Computed values

Pr2Bi (I4/mmm) / r2SCAN+rVV10 / 11 component of the elastic stiffness tensor in Voigt notation 84.5 GPa / 12 component of the elastic stiffness tensor in Voigt notation 41.4 GPa / 13 component of the elastic stiffness tensor in Voigt notation 37.3 GPa / 33 component of the elastic stiffness tensor in Voigt notation 114 GPa / 44 component of the elastic stiffness tensor in Voigt notation 29.2 GPa / 66 component of the elastic stiffness tensor in Voigt notation 49.2 GPa
RbCuMgSe2 (Cmme) / r2SCAN+rVV10 / Bader partial charge averaged over Rb sites 0.82 e / Bader partial charge averaged over Cu sites 0.22 e / Bader partial charge averaged over Mg sites 1.64 e / Bader partial charge averaged over Se sites -1.34 e